* (110) tetragonal RhPd8 surface [I4/mmm], t_film = 11.6 Å: HSE density of states N(E) averaged over approximately EF ± 0.2 eV 1.028 states/eV per atom
* (11-20) rhombohedral Ti2PdN surface [R-3m], t_film = 7.3 Å: r²SCAN density of states N(E) averaged over approximately EF ± 0.2 eV 0.694 states/eV per atom
* rhombohedral CaYSeS [R3m], neutral Ca-on-Y antisite, supercell size: 28 atoms: r²SCAN mean outward NN displacement Δr around the defect 0.021 Å, maximum host-atom displacement 0.029 Å
* (010) orthorhombic Ca3Zn surface [Pnma], t_film = 5.0 Å: GGA-PBEsol work function φ 2.6 eV
* (100) tetragonal Ti4MoN4 surface [I4/m], t_film = 6.6 Å: HSE (remark: doubtful: it includes the strain energy of another functional's geometry) specific surface energy 2.5 J m⁻²
* Li2HfF6 [P-31m], neutral H interstitial, 27-atom cell: r²SCAN (remark: doubtful: the cell's symmetry or starting geometry may have kept it from a lower structure) largest atomic spin magnetic moment 0.122 Bohr magnetons
* trigonal ordered Mg0.5Zn1.5RhSi [P3m1], neutral vacancy on the Zn sublattice (next to 4 Rh, 3 Si and 4 Zn), supercell size: 32 atoms: r²SCAN density of states N(E) averaged over approximately EF ± 0.4 eV 0.312 states/eV per atom
* SrMgZn2 [R-3m], (11-20) surface, 9.2 Å film: DFT-LDA (remark: doubtful: it includes the strain energy of another functional's geometry) specific surface energy 0.8 J m⁻²
* HgGeF6 [R-3], Ag substituting for Hg, 1 in 4: GGA-PBEsol total magnetic moment per cell 1 Bohr magnetons, largest atomic spin magnetic moment 0.590 Bohr magnetons
* (001) monoclinic La2I5 surface [P21/m], t_film = 14.7 Å: r²SCAN specific surface energy 0.1 J m⁻²
* CaTi2O4-type MgAl2O4, Au-on-Mg substitution, sublattice concentration 1/10: r²SCAN total magnetic moment per cell 1 Bohr magnetons, largest atomic spin magnetic moment 0.507 Bohr magnetons
* hexagonal Co3Ru3Ge2Si [P-62m]: HSE (remark: doubtful: it relaxed to a cell whose proportions differ from the given one's by over 8%) average volume per atom 13 Å^3/atom
* Zr4TaN4 [I4/m]: GGA-PBEsol average volume per atom 13 Å^3/atom
* Zr2TiO4 [Fmmm]: GGA-PBEsol reflectivity at 589 nm 65.23 %, n at 589 nm 2.138, n at 193 nm 2.318, k at 193 nm 0.653
* monoclinic ZrSn4S10 [C2/m], freestanding sheet, 1 layer thick: rVV10 electron band mass 0.90 m₀
* Y5GeTe4 [I4/m], (001) surface, 6.0 Å film: r2SCAN+rVV10 calculated electronic band gap 0.0 eV
* (100) tetragonal MgLaY surface [I4mm], t_film = 9.4 Å: r²SCAN calculated electronic band gap 0.0 eV
* orthorhombic Ba6Au3Sb2As [Immm]: DFT-LDA (remark: doubtful: it includes the strain energy of another functional's geometry) E_f -0.9 eV/atom
* orthorhombic ordered Mg3PdAl0.5Ga0.5 [Pmm2]: r²SCAN theoretical density 3.973 g/cm³, mean distance to the closest neighbouring atom 2.601 Å, lattice parameter along the a axis 4.508 Å, length of lattice vector b 7.916 Å, c lattice constant 5.333 Å, avg. distance from Ga to its 10 NNs 2.858 Å
* triclinic SrBiVO5 [P-1]: r²SCAN E_f -2.6 eV/atom
* GaAl4B3N8 [Cm], neutral Ga-on-Al antisite (site 4 of 4), 32-atom cell: DFT-LDA calculated maximum gap around the Fermi energy 4.091 eV, calculated E_gap (HOMO-LUMO) 4.091 eV
* orthorhombic Tl2HgSe2 [Pbam]: HSE E_f -0.3 eV/atom
* tetragonal AuAg3 [I4/mmm], neutral N in an interstitial position, 32-site supercell, μ_Au at the Au-rich limit: TPSS (remark: doubtful: it includes the strain energy of another functional's geometry) ΔEf 3.8 eV
* (11-20) rhombohedral MgYPd4Sn2 surface [R-3m], t_film = 6.9 Å: HSE calculated electronic band gap 0.0 eV